Simulation summary

When a pair of neutral Ge atoms in vacuum (lowest electronic state found, relative to the separate atoms) is calculated with scalar-relativistic ωB97M-V (remark: not checked against measurements), the pair potential V(r) at r = 2 Å is -1.811 eV. When substitutional Bi on the C site in 4H-SiC (on the 2b site with 4 Si neighbours at a mean 1.88 Å) is calculated with HSE06, the closest bismuth–silicon distance, charge state +2 is 2.36 angstrom, the distance of the Bi atom from the lattice site, charge +2 is 0.04 angstrom, the closest bismuth–silicon distance, charge state +1 is 2.34 angstrom, the distance of the Bi atom from the lattice site, charge +1 is 0.02 angstrom, the closest bismuth–silicon distance, charge state 0 is 2.35 angstrom and the distance of the Bi atom from the lattice site, charge 0 is 0.03 angstrom. When the reaction BuNH2 → C4H10N* + H* (by N-H scission; BuNH2 = butylamine) on bare Cu(111) (0.88 nm² cell) is calculated with r2SCAN+rVV10, the d_TS(N–H) of the bond cleaved in the reaction is 1.61 angstrom and the lower bound on the saddle-point imaginary frequency is 1243 cm^-1. We ran r2SCAN on RhAl [Pm-3m, no. 221] (in shear on (112) along [-1-11], other stresses relaxed) and found that its minimum phonon frequency over q-points commensurate with a small supercell at a shear strain of 28% (excluding acoustic modes at Γ, imaginary given as negative) is 0.98 THz. We ran HSE06 on the Mo interstitial in Ta3N5 [Cmcm, no. 63] and found that its closest molybdenum–nitrogen distance, charge state +6 is 1.93 angstrom, its closest molybdenum–nitrogen distance, charge state +5 is 2.11 angstrom, its closest molybdenum–nitrogen distance, charge state +4 is 2.16 angstrom, its closest molybdenum–nitrogen distance, charge state +2 is 2.20 angstrom, its closest molybdenum–nitrogen distance, charge state +1 is 2.14 angstrom and its closest molybdenum–nitrogen distance, charge state 0 is 2.15 angstrom. We ran a collision-limit estimate on r2SCAN-D4//PBE0-D3(BJ) on the gas-phase reaction Ir(acac)(CO)2 → Ir(CO)2 + acac (acac: acetylacetonato) (remark: not checked against measurements; spin-orbit coupling is treated only roughly) and found that its log10(k∞,max/s⁻¹) at 200 °C is -28.7, its log10(k∞,max/s⁻¹) at 300 °C is -20.1 and its log10(k∞,max/s⁻¹) at 400 °C is -14.1. When interstitial O in ferroelectric orthorhombic HfO2 (charge +1, spin 1/2, about C1 symmetry, nucleus: O with 3 Hf at 2.06 to 2.15 Å, 2.55 Å from the atom with the most spin) is calculated with PBEsol on HSE06 geometries (remark: this charge is never the stable one; the electron may be partly the host's own), the Fermi contact hyperfine coupling a_iso of ¹⁷O is -7.00 MHz, the ¹⁷O anisotropic hfi parameter (A∥ − a)/2 is -8.13 MHz, the oxygen-17 quadrupole coupling constant (QCC) is 2.22 MHz and the atomic spin population (Voronoi partitioning) is 0.051 electrons. We ran r2SCAN+rVV10 on MgO(100) from a bare start, with 0.7 O per nm² substituted, each by 2 Cl (1.41 nm² cell) and found that its shift of the vacuum level from the unmodified surface, relative to the potential deep in the slab is 1.07 eV. We ran LAK on r2SCAN geometries on an O atom (neighbours Ga at 1.91 Å (which has 3 O), Zn at 1.94 Å (4 O), Zn at 1.99 Å (4 O), In at 2.31 Å (6 O); 2.91 Å from the defect) at an O vacancy (charge +1; the missing O was bonded to 2 In and 1 Ga; nearest metals Ga at 1.9 Å, In at 2.2 Å, In at 2.3 Å, Zn at 2.9 Å and In at 3.7 Å) in amorphous In-Ga-Zn oxide (In:Ga:Zn = 1:2:1) (remark: a learned potential made the glass; this form is never the stable one in HSE06) and found that its spin-up minus spin-down s-electron count in the atomic PAW sphere is 0.006 electrons and its p-orbital spin population in the atom's PAW sphere is 0.057 electrons. When the gas-phase dissociative electron attachment e⁻ + Nb(NtBu)H2 → NbH2 + NtBu⁻ is calculated with ωB97M-V//ωB97X-D3(BJ) (remark: not checked against measurements; unsure, as CCSD(T) disagrees), the thermodynamic threshold energy at 0 K is 5.25 eV. We ran RPBE//rev-vdW-DF2 on the CHCHCHCH adsorbate on Mo(110) (remark: the same calculation in rev-vdW-DF2 missed its lab check) and found that its formation energy (reference species: CH4(g), H2(g)) is 3.77 eV. We ran a mean-field microkinetic model on RPBE//rev-vdW-DF2 (worse than guessing on published processes) on thermal Ir ALD on Ir(111) (Ir(Me-amd)(CO)2 + CH3CH(CH3)OH) (doses: 10 Pa for 2 s then 100 Pa for 10 s, with 5 s purges, Me-amd: N,N'-dimethylacetamidinate) (remark: this model missed its lab check; the model has no sink for the precursor's carbon, so any that stays limits growth; unlimited, CVD-like growth from an endless supply of gas, with solid C favoured; not yet steady) and found that its net number of Ir atoms deposited per unit area per cycle at 200 °C is 0.22 atoms/nm². We ran r2SCAN+rVV10//rev-vdW-DF2 on SiCl3I(ads) on hex. MoSi2(10-11) (Si-term.) (remark: the same calculation in rev-vdW-DF2 missed its lab check) and found that its energy of adsorption (negative = exothermic) is -0.55 eV and its formation energy with HCl(g), SiH4(g), HI(g) and H2(g) as reference species is -3.69 eV. When the reaction Ru(acac)(CO)* → Ru(acac)* + CO* on Ru(10-15) (acac: acetylacetonate) is calculated with rev-vdW-DF2 (remark: this method missed its lab check), the reaction barrier measured from the adsorbed reactant is 0.17 eV. We ran r2SCAN-D4//ωB97X-D3(BJ) on the gas-phase dissociative electron attachment e⁻ + WO(OMe) → WO + OCH3⁻ (remark: not checked against measurements; a ground state's spin is unsure) and found that its thermodynamic threshold energy at 0 K is 3.33 eV. When gaseous Mo(cod)(CO) (name: carbonyl(1,5-cyclooctadiene)molybdenum) is calculated with ωB97M-V//ωB97X-D3(BJ), the triplet energy relative to the singlet (without ZPE) is 0.17 eV. When the reaction Ni(acac)* → Ni* + acac* on Ni(111) (acac: acetylacetonate) is calculated with harmonic transition-state theory on RPBE//rev-vdW-DF2, the log10(k_1/s⁻¹), forward step, T = 200 °C is -6.5, the log10(k_1/s⁻¹), forward step, T = 300 °C is -3.4, the log10(k_1/s⁻¹), forward step, T = 400 °C is -1.2 and the base-10 logarithm of the per-site reverse rate constant in s⁻¹ at 300 °C and unit coverages is 9.5. We ran HSE06 on r2SCAN+rVV10 geometries on a freestanding (112)-oriented tetragonal Hf0.5Zr0.5O2 (P42/nmc) thin film with a thickness of 8 cation layers (indexed on a 3.6 × 3.6 × 5.2 Å cell, Hf and Zr in alternate planes, at +1.5% biaxial strain, bare) (remark: not checked against measurements) and found that its E_bulk(parent crystal, same strain) − E_bulk(monoclinic P21/c, unstrained) is 138.0 meV per cation. When a freestanding (010)-oriented monoclinic ZrO2 (P21/c) thin film with a thickness of 5 cation layers (bare) is calculated with HSE06 on r2SCAN+rVV10 geometries (remark: not checked against measurements; it may have no barrier to the lower form; only metastable; the k-mesh can miss a band edge), the depth of the valence band maximum below the higher of the two surface vacuum levels is 8.52 eV, the IP (surface with the lower vacuum level) is 8.39 eV, the electron affinity (EA) at the higher-vacuum-level face is 3.82 eV, the EA (lower-vacuum-level face) is 3.69 eV and the theoretical band gap (counting any surface states) is 4.70 eV. We ran PBEsol on rescaled r2SCAN geometries on a freestanding 3.07 nm (111) film of CoSi2 [Fm-3m, no. 225] (30 atomic layers, both faces Si-terminated and cut 0.77 Å above the next Co layer, with 8.2 O atoms/nm² adsorbed in an ordered layer on the top face, 300 K, current along [1-21]) (remark: not checked against measurements) and found that its G_ball/W is 28.1 G₀/nm, its ballistic conductance normalised to cross-sectional area is 0.710 ×10¹⁵ S/m², its specific ballistic conductance (G/A) divided by its bulk value is 0.867, its (σ/τ)/(σ/τ)_bulk at equal constant τ is 0.669 and its ballistic conductance normalized to the clean-film value in the same crystallographic direction is 0.931. We ran LAK on Re3As7 [Im-3m, no. 229] (r2SCAN structure) and found that its ballistic-limit conductance per cross-sectional area, current crossing the (001) plane is 0.178 ×10¹⁵ S/m², its ballistic-limit conductance per cross-sectional area, current crossing the (110) plane is 0.176 ×10¹⁵ S/m² and its ballistic-limit conductance per cross-sectional area, current crossing the (111) plane is 0.178 ×10¹⁵ S/m². We ran HSE06 on ZrO2 in the tetragonal P42/nmc structure with Nd replacing 18.8% of the cations, charge-balanced by vacancies on 4.69% of the O sites (stress-free, one quasi-random Zr26Nd6O61 cell) (remark: not checked against measurements; the tetragonal cell is distorted, and is tetragonal only on average; nearer to cubic than to tetragonal) and found that its shortest pseudocubic lattice parameter is 5.177 angstrom, its pseudocubic lattice parameter b_pc, with a_pc ≤ b_pc ≤ c_pc is 5.187 angstrom and its largest pseudocubic lattice parameter is 5.201 angstrom. When a Ga atom (neighbours O at 1.81, 1.83 and 1.92 Å; H at 1.60 Å; nearest metal Ga at 3.06 Å; 1.6 Å from the defect) at an O vacancy holding two H (charge +2; as one H on metal and a hydroxyl; the missing O was bonded to 2 In and 2 Ga; nearest metals Ga at 2.0 Å, In at 2.2 Å, Ga at 2.2 Å, In at 2.7 Å and Ga at 3.4 Å) in amorphous In-Ga oxide (In:Ga = 3:1) is calculated with LAK ΔSCF on r2SCAN geometries (remark: not checked against measurements; a learned potential made the glass; without the cell's charged background, about 0.2 eV higher per unit of positive charge), the Ga 2p chemical shift in binding energy, referenced to the average of all Ga sites in the defect-free film is 0.53 eV. We ran r2SCAN on Si substituting for Mo at the coincidence interface of tetragonal MoSi2(110) with N-terminated WC-type TaN(0001) (most stable site, one antisite atom per 0.71 nm², matched at 4:9 surface cells, rotated by 0.1°, TaN strained by 2.8% and 2.5%) (remark: an idealized interface, with no sites tried inside the TaN) and found that its minimum Si-N distance from the antisite atom is 1.77 angstrom, its minimum Si-Mo distance from the antisite atom is 2.45 angstrom, its q_Bader(Si antisite) is 1.64 e and its atomic volume of the Si antisite from Voronoi tessellation is 12.8 Å3. When the reaction O-H* + Hf(NEt2)4 → O-Hf(NEt2)3* + HNEt2 (first ligand exchange) on α-cristobalite SiO2(101) with 4.9 single silanols per nm² (1.63 nm² cell) is calculated with RPBE//r2SCAN+rVV10 (remark: not checked against measurements; other bonds change too), the reaction energy from separated reactants to separated products is -1.49 eV. We ran PBE0-D3(BJ)//ωB97X-D3(BJ) on the gas-phase dissociative ionization e⁻ + BCl2(OEt) → BCl(OEt) + Cl⁺ + 2 e⁻ (remark: not checked against measurements) and found that its thermodynamic threshold energy at 0 K is 18.05 eV. When the aqueous cleavage of the Si-C bond of Si(OH)3-C≡CH (a cluster model of a low-k film, as made or after a plasma) by HF2⁻ (3 further explicit waters, etchant at 1 mol/L, associative path) is calculated with DLPNO-CCSD(T)/CBS//B3LYP-D4 plus ωB97M-V/SMD solvation (remark: this method missed its lab check), the relative free energy of the product complex (PC) at 25 °C, with the sum of the isolated reactants set to zero is -60.6 kJ/mol. We ran r2SCAN on an O atom (bonded to 2 Ga and 1 Zn; 3.20 Å from the defect) at an O vacancy holding one H (charge -1; as H on metal; the missing O was bonded to 4 In; nearest metals In at 1.9 Å, In at 2.0 Å, In at 2.5 Å, In at 2.7 Å and Ga at 3.6 Å) in low-density a-InGaZnO4 (ρ = 5.53 g/cm³) (remark: not checked against measurements; a learned potential made the glass; metals trap two of the electrons, and in HSE06 such forms are almost never as stable as charge +1; includes a lasting rearrangement of the glass; without the cell's charged background, about 0.2 eV higher per unit of positive charge; with the core hole its sign may differ) and found that its O 1s XPS binding energy shift (initial-state approximation) referenced to the mean of all O sites in the defect-free film is 0.30 eV and its initial-state oxygen 1s core-electron binding energy minus that of the same atom without the defect is -0.11 eV. We ran PBEsol on rescaled r2SCAN geometries on F trapped at a vacancy of C in TaC [Fm-3m] (F next to 6 Ta and 12 C, including the vacancy's formation, F taken from HF with release of H2, removed C referred to the pure element) (remark: not checked against measurements) and found that its E_sol (no ZPE) is 1.44 eV and its energy of dissolution (r2SCAN ZPVE included) is 1.36 eV. When C migration toward the interior of θ-CuAl2 at its Al-terminated (001) surface (1.4 C atoms/nm², from its most stable site up to 2.15 Å deep to that 2.15 to 4.3 Å deep) is calculated with RPBE on rescaled rev-vdW-DF2 geometries (remark: not checked against measurements), the zero-point-exclusive overall barrier height is 0.45 eV. We ran scalar-relativistic r2SCAN on the isolated neutral Rh–Hg diatomic system (lowest electronic state found, positive if the Hg end is positive) and found that its electric dipole moment μ(r = 0.4 Å) is 0.46 D, its electric dipole moment μ(r = 0.45 Å) is -2.15 D, its electric dipole moment μ(r = 0.5 Å) is -5.31 D, its electric dipole moment μ(r = 0.6 Å) is -1.62 D, its electric dipole moment μ(r = 0.7 Å) is -1.47 D and its electric dipole moment μ(r = 0.8 Å) is -1.18 D. We ran PBE0-D3(BJ) on the gas-phase reaction MoCl(OH)4 → MoCl(OH)3 + OH (remark: not checked against measurements) and found that its bond dissociation enthalpy at 298 K is 299.7 kJ/mol and its reaction entropy at a temperature of 298 K and a pressure of 1 bar is 156 J/(mol K).